Simulation summary

Crystal; Space group; System; Method; Remark; Result
the gas-phase ligand exchange RuHCl3 + SiH4 → RuH2Cl2 + SiH3Cl; -; -; ωB97X-D3(BJ); "a ground state's spin is unsure; spin-contaminated"; "molar activation entropy from infinitely separated reactants along the singlet reaction path at 1 bar and 298 K -149.2 J/(mol K); zero-point energy correction to the activation enthalpy from separated reactants (singlet pathway) 8.2 kJ/mol"
amorphous In-Ga-Zn oxide (In:Ga:Zn = 3:1:1); -; "In atom (bonded to 5 O; 3.78 Å from the defect) at interstitial H (charge +1; as a hydroxyl; nearest metals Ga at 2.4 Å, In at 2.6 Å, In at 2.7 Å, Zn at 2.8 Å and In at 3.0 Å)"; LAK on r²SCAN geometries; "such values missed their lab check, which had only other elements; a learned potential made the glass"; ¹¹⁵In quadrupolar coupling constant C_Q -318 MHz
magnesium substituted for nickel at the (011) twin boundary in MnP-structured NiSi; -; most stable site, one solute atom per 0.66 nm²; r²SCAN; -; "solute-to-nearest-Si distance for the Mg solute 2.50 Å; solute-to-nearest-Ni distance for the Mg solute 2.53 Å; net Bader charge of the Mg solute 1.60 e; Voronoi volume V_V of solute Mg 13.9 Å³"
zirconium(IV) silicate; I4_1/amd; V_Si-P_Si, charge 0, spin 1/2, about Cs symmetry, nucleus: O with 1 O at 1.30 Å and 2 Zr at 2.15 to 2.85 Å, with the most spin, mean of 2 alike; r²SCAN on HSE06 geometries; in a test radical the isotropic part was over 25% off the all-electron value; "Fermi contact hyperfine coupling a_iso of ¹⁷O -64.8 MHz; electron–nuclear dipolar coupling constant T for ¹⁷O (A∥ = A_iso + 2T) -85.8 MHz"
a 6-atom Mg cluster on Rh(111); -; unreacted with the surface; r²SCAN+rVV10; "this method missed its lab check; a larger cell may hold a lower, longer shape; the program warned about an electronic state; the slab's magnetism may be an artefact"; heaped or upright minus flat-lying energy difference 1.40 eV
the aqueous cleavage of the Ge-O bond of Ge(SiH3)3-OH (a cluster model of SiGe) by OH⁻; -; 3 further explicit waters, etchant at 1 mol/L, associative path; ωB97M-V/SMD//B3LYP-D4; this method missed its lab check; "complexation free energy at 25 °C (reactant complex minus separated reactants) 11.2 kJ/mol; Gibbs energy of activation for TS1 measured from the separated reactants (Ge-O formation and H transfer, 25 °C) 28.9 kJ/mol; relative Gibbs energy of the intermediate adduct (25 °C, separated reactants taken as zero) 24.3 kJ/mol; ΔG‡ of the second TS (Ge–O scission with H transfer, 25 °C) measured from the separated reactants 27.9 kJ/mol; Gibbs free energy of the product complex relative to the separated reactants at 25 °C 9.9 kJ/mol"
reaction Ni(tmeda)Cl2* + Al(N(CH3)2)2* → Ni(tmeda)Cl* + Al(N(CH3)2)2Cl* on Al-terminated Ni2Al3(10-11); -; tmeda: tetramethylethylenediamine; r²SCAN+rVV10//rev-vdW-DF2; this method puts whole depositions too far uphill; Δ_rE for separately adsorbed species -0.96 eV
In-Ga-O in the amorphous phase (In:Ga at. ratio 2:1); -; "O atom (neighbours Ga at 1.92 Å (which has 4 O), Ga at 1.93 Å (6 O), In at 2.23 Å (4 O), In at 2.62 Å (7 O); 2.34 Å from the defect) at an O vacancy (charge 0; the missing O was bonded to 2 In and 1 Ga; nearest metals In at 1.5 Å, In at 1.8 Å, Ga at 1.9 Å, Ga at 3.5 Å and In at 3.6 Å), 1 eV broadening, energy scale calibrated to ZnO's measured peak"; r²SCAN with half a core hole; "such values missed their lab check; a learned potential made the glass"; "O K-edge XANES onset energy at σ = 0.25 Mb 531.62 eV; intensity-weighted mean energy of the O K-edge absorption (528–548 eV) 538.85 eV; oxygen K-edge absorption peak energy (1st of 3 peaks) 534.2 eV; energy of the 2nd of 3 peaks in the O K-edge XANES 538.7 eV; hν at O K-edge XAS peak 3 of 3 544.3 eV"
amorphous InGaZnO4 (cooled at 270 K/ps); -; "In atom (bonded to 4 O; 3.87 Å from the defect) at an O vacancy with one H 4.0 Å away (charge -1; as H on metal; the missing O was bonded to 2 In and 1 Ga; the metals nearest to the vacant site are Zn at 1.7 Å, In at 2.0 Å, In at 2.5 Å, Zn at 3.0 Å and Ga at 3.5 Å)"; r²SCAN; "not checked against measurements; a learned potential made the glass; it may ionize in a larger cell; metals trap two of the electrons, and in HSE06 such forms are almost never as stable as charge +1; without the cell's charged background, about 0.2 eV higher per unit of positive charge; with the core hole its sign may differ"; "initial-state In 1s core-level shift (CLS) from the mean In binding energy in the defect-free film 0.11 eV; In 1s binding energy shift without final-state effects, relative to the same atom in the absence of the defect -0.10 eV"
all-amorphous SiO2-on-InGaZnO4 stack; -; "O atom (bonded to 1 H at 1.03 Å and 2 Si at 1.72 to 1.74 Å; bonded to the added H; 3.4 Å into the amorphous SiO2 from the interface) at interstitial H (charge +1; 4.1 Å into the amorphous SiO2 from the interface) in a stack"; HSE06 ΔSCF; "atoms' shifts narrowly missed their lab check; one small model of the interface; includes this model's interface dipole"; E_B − ⟨E_B⟩ for O 1s (average taken inside the amorphous InGaZnO4 without the defect) 4.67 eV
gallium monoarsenide; -; Ga_As-C_As, charge 0, spin 1/2, about Cs symmetry, nucleus: Ga with 3 As at 2.41 to 2.48 Å and 1 Ga at 2.52 Å, 2.52 Å from the atom with the most spin, mean of 2 alike; DD-PBE0 on HSE06 geometries; probably depends on the cell's size; integrated spin magnetization in the atom's Voronoi volume 0.116 electrons
elementary step Si3H8* → SiH3SiH2SiH2* + H* on RuSi(110) (CsCl structure, Ru/Si termination) precovered with 12.3 O nm⁻²; -; 0.97 nm² cell; harmonic transition-state theory on optB88-vdW//rev-vdW-DF2; "the same calculation in rev-vdW-DF2 missed its lab check on clean surfaces' barriers; the surface itself rearranges; an adsorbed state may be short-lived; the layer rearranges into a lower form than its reference; the layer has a lower arrangement that the search missed; counts from the reactant's rearranged layer; the search may have missed a lower arrangement of the layer; may include a further rebuilding of the surface"; log10(k_rev/s⁻¹) at 300 °C, per site at unit coverages 8.8
4H-SiC; P63mc; O on C's site next to Sc on Si's site, 4H polytype, charge -1, on the C site with 4 Si at 1.88 to 1.90 Å and the Si site with 4 C at 1.88 to 1.89 Å, atom: O with 2 Si at 1.67 to 1.68 Å and 1 Sc at 2.11 Å, part of the defect; r²SCAN; -; net Bader charge on O in the ground state -1.67 e
one arsenic atom incorporated on the titanium sublattice of Ti5Si3 at 1.1 Å below the Si/Ti-terminated (0001) face; -; As relaxes off the site; rev-vdW-DF2; -; "As height above the topmost atoms of the clean surface 0.92 Å; distance of As from the ideal lattice position 2.05 Å; closest arsenic–silicon contact distance 2.50 Å; q_Bader(As) -0.60 e; max. host atom displacement 0.18 Å"
amorphous InGaZnO_x (In/Ga/Zn molar ratio 1/3/6); -; "Ga atom (bonded to 4 O; 3.94 Å from the defect) at an O vacancy (charge +2; the missing O was bonded to 2 Ga and 1 Zn; nearest metals Ga at 1.6 Å, Ga at 2.0 Å, Zn at 2.4 Å, Ga at 3.3 Å and Zn at 3.3 Å)"; HSE06 on r²SCAN geometries; "such values missed their lab check; a learned potential made the glass; includes a lasting rearrangement of the glass; the sign means little, as η is near 1"; ⁷¹Ga quadrupole coupling C_Q (eQV_zz/h) 14.6 MHz
amorphous InGaZnO_x (In/Ga/Zn molar ratio 2/1/1); -; "In atom (bonded to 6 O; 3.16 Å from the defect) at interstitial H (charge -1; as H on metal; nearest metals In at 1.8 Å, Ga at 1.9 Å, Ga at 2.7 Å, Ga at 3.2 Å and In at 3.2 Å)"; r²SCAN; "not checked against measurements; a learned potential made the glass; the structure isn't a minimum in HSE06; usually not the lowest form at this charge; includes a lasting rearrangement of the glass; without the cell's charged background, about 0.2 eV higher per unit of positive charge; with the core hole its sign may differ"; "initial-state In 1s core-level shift (CLS) from the mean In binding energy in the defect-free film 0.23 eV; In 1s binding energy shift without final-state effects, relative to the same atom in the absence of the defect -0.01 eV"
H-terminated GaN(000-1); -; reaction SiH2(g) + H* → SiH3* (insertion in a surface bond) at a surface N atom, H on three top atoms in four, 1.05 nm² cell; transition-state theory on rev-vdW-DF2//r²SCAN+rVV10; "not checked against measurements; a structure isn't fully relaxed"; "log rate (base 10, s⁻¹ per free site) with the gas at 1 Torr as the initial state, at 900 °C 2.1; log rate (base 10, s⁻¹ per free site) with the gas at 1 Torr as the initial state, at 1100 °C 2.3"
Ir(111) + 1/4 ML O (fcc hollows, 2×2); -; "band of the C-C stretch of CH bonded to two C and Ir (mixed with the bend of CH bonded to two C and Ir; the lower in wavenumber of 2 such; one mode per cell) at the reacting site after the step RuCp2 → Ru(C5H5)* + C5H5*, 1.0 nm² cell"; rev-vdW-DF2; the product may have lower forms; average bond length for the stretching mode 1.479 Å
gaseous Hf(iPr)(NMe2)3; -; name: tris(dimethylamido)(isopropyl)hafnium; ωB97M-V//ωB97X-D3(BJ); "not checked against measurements; the ion is at best metastable"; "adiabatic electron affinity (EA_a) -0.69 eV; VDE of the anion 0.26 eV"
HCHO adsorbed on Mo(110) precovered with 1.1 PhMe per nm²; -; 1.75 nm² cell; RPBE//rev-vdW-DF2; the same calculation in rev-vdW-DF2 missed its lab check on clean surfaces; adsorption energy E_ads (negative = bound) -1.56 eV
(0001) LaF3 surface; -; "ligand transfer F* + AlCl(CH3)2 → Cl* + AlF(CH3)2, which hands Cl to a top La atom (originally bonded to 9 F; already with 1 Cl in place of as many F), 1.33 nm² cell"; r²SCAN+rVV10; "not checked against measurements; other bonds change too; the ligand ends on another atom"; ΔE (separated reactants → separated products) -0.35 eV
a regular Si-Si bond with added Cl near the interface of SiO2 on Si(001) (model 2); -; 1.9 Å into the Si from interface 1; HSE; "one site in one model; the defect moves or rebonds away from this site; includes a wider rearrangement of the stack; its rebonding leaves an atom further out short of a bond; this method missed its lab check"; E(+1/0) − E_V, with E_V of Si 0.48 eV
acid dissociation [TeCl(OH)3(H2O)2] ⇌ [TeOCl(OH)2(H2O)]⁻ + H2O + H⁺ in aqueous solution; -; -; PBE0-D3(BJ)/SMD//B3LYP-D4 with 12 explicit outer waters; "the same calculation in ωB97M-V/SMD missed its lab check; the method's mean absolute error on like measurements is 2.2 log units"; negative base-10 logarithm of the acid dissociation constant at 25 °C 4.3
(001)-oriented polar orthorhombic HfO2 (space group Pca2_1) between short-circuited titanium-terminated TiB2(0001) electrodes; -; 8 cation planes thick, AlB2-type TiB2 strained to fit the film, abrupt single-domain model, polarization counted from cubic fluorite; RPBE on r²SCAN+rVV10 geometries; "the same calculation in r2SCAN+rVV10 missed its lab check; includes any change in the interface's bonding"; Δφ_Bn on switching P from pointing toward the electrode to pointing away from it 0.38 eV